Computed values

r²SCAN+rVV10 run on amorphous SiO2 with 4.1 OH per nm², reaction O-H* + Si(nPr)Cl3 → O-Si(nPr)Cl2* + HCl (first ligand exchange), 1.45 nm² cell (remark: one patch of a glass that a learned potential made) finished: Si–O distance for the bond formed in the reaction, in the product = 1.65 angstrom, H–O distance for the bond formed in the reaction, in the product = 0.97 angstrom